Simulation summary

Task: estimate the HSE06 result for a Ni-on-Si substitution in amorphous Si–N (42.9 at.% Si and 57.1 at.% N) (remark: this method failed its lab check in oxides; a learned potential made the glass; the carrier often lies away from the defect).
Answer: standard deviation of the (0/-1) charge transition level above the VBM across sites 0.22 eV

Q: What does HSE06 give for interstitial B in amorphous Nb0.2857O0.7143 (remark: this method failed its lab check; a learned potential made the glass; the carrier often lies away from the defect)?
A: The standard deviation of the (+3/+2) charge transition level above the VBM across sites is 0.16 eV, the standard deviation of the (+2/+1) charge transition level above the VBM across sites is 0.16 eV and the standard deviation of the (+3/+1) charge transition level above the VBM across sites is 0.11 eV.

Q: What does HSE06 give for interstitial Ag in amorphous Al0.4286N0.1429O0.4286 (remark: this method failed its lab check in oxides; a learned potential made the glass)?
A: The standard deviation of the (+1/0) charge transition level above the VBM across sites is 0.49 eV, the standard deviation of the (0/-1) charge transition level above the VBM across sites is 0.22 eV and the standard deviation of the (+1/-1) charge transition level above the VBM across sites is 0.33 eV.

Task: estimate the HSE06 result for a C-on-N substitution in amorphous Si0.3636N0.1818O0.4545 (remark: this method failed its lab check in oxides; a learned potential made the glass; HSE06 spreads holes too much in silica; often metastable; the carrier often lies away from the defect).
Answer: standard deviation of the (+2/+1) charge transition level above the VBM across sites 0.55 eV

Q: What does HSE06 give for P on Ga's site in amorphous InGaZnO4 (remark: this method failed its lab check; a learned potential made the glass; only 2 of 6 sites gave a value)?
A: The standard deviation of the (+1/0) charge transition level above the VBM across sites is 0.23 eV.

Q: What does HSE06 give for Se on O's site in amorphous Hf2Si2O5N2 (remark: this method failed its lab check in oxides; a learned potential made the glass; the carrier often lies away from the defect)?
A: The standard deviation of the (0/-1) charge transition level above the VBM across sites is 0.37 eV.

Task: estimate the HSE06 result for interstitial C in amorphous Te0.3333O0.6667 (remark: this method failed its lab check; a learned potential made the glass).
Answer: standard deviation of the (+3/+2) charge transition level above the VBM across sites 0.26 eV and standard deviation of the (+4/+2) charge transition level above the VBM across sites 0.15 eV

Task: estimate the HSE06 result for a Fe-on-Al substitution in amorphous Al0.5N0.5 (remark: this method failed its lab check in oxides; a learned potential made the glass).
Answer: standard deviation of the (+1/0) charge transition level above the VBM across sites 0.37 eV

Q: What does HSE06 give for a W-on-Ge substitution in amorphous Ge0.3333O0.6667 (remark: this method failed its lab check; a learned potential made the glass)?
A: The standard deviation of the (0/-1) charge transition level above the VBM across sites is 0.34 eV.

Q: What does HSE06 give for interstitial Au in amorphous La0.2Al0.2O0.6 (remark: this method failed its lab check; a learned potential made the glass; the carrier often lies away from the defect)?
A: The standard deviation of the (+3/+2) charge transition level above the VBM across sites is 0.27 eV and the standard deviation of the (+3/+1) charge transition level above the VBM across sites is 0.12 eV.

Q: What does HSE06 give for interstitial Ag in amorphous HfO2 (remark: this method failed its lab check; a learned potential made the glass; the carrier often lies away from the defect)?
A: The standard deviation of the (+3/+2) charge transition level above the VBM across sites is 0.51 eV and the standard deviation of the (+3/+1) charge transition level above the VBM across sites is 0.23 eV.

Task: estimate the HSE06 result for a F-on-N substitution in amorphous Si0.4N0.4O0.2 (remark: this method failed its lab check in oxides; a learned potential made the glass).
Answer: standard deviation of the (+2/+1) charge transition level above the VBM across sites 0.40 eV

Task: estimate the HSE06 result for interstitial Co in amorphous Zn0.2Sn0.2O0.6 (remark: this method failed its lab check; a learned potential made the glass; only 3 of 6 sites gave a value; often metastable).
Answer: standard deviation of the (+2/+1) charge transition level above the VBM across sites 0.23 eV

Q: What does HSE06 give for interstitial Cu in amorphous W0.25O0.75 (remark: this method failed its lab check; a learned potential made the glass; the carrier often lies away from the defect)?
A: The standard deviation of the (+3/+2) charge transition level above the VBM across sites is 0.43 eV.

Q: What does HSE06 give for Cr on Hf's site in amorphous HfSiO4 (remark: this method failed its lab check; a learned potential made the glass)?
A: The standard deviation of the (+1/0) charge transition level above the VBM across sites is 0.25 eV, the standard deviation of the (0/-1) charge transition level above the VBM across sites is 0.55 eV and the standard deviation of the (-1/-2) charge transition level above the VBM across sites is 0.54 eV.

Q: What does HSE06 give for interstitial Ag in amorphous In2O3 (remark: this method failed its lab check; a learned potential made the glass)?
A: The standard deviation of the (+3/+2) charge transition level above the VBM across sites is 0.58 eV, the standard deviation of the (+2/+1) charge transition level above the VBM across sites is 0.25 eV and the standard deviation of the (+3/+1) charge transition level above the VBM across sites is 0.28 eV.

Task: estimate the HSE06 result for a Cr-on-Ti substitution in amorphous Ti0.3333O0.6667 (remark: this method failed its lab check; a learned potential made the glass).
Answer: standard deviation of the (+2/0) charge transition level above the VBM across sites 0.14 eV and standard deviation of the (+2/-1) charge transition level above the VBM across sites 0.08 eV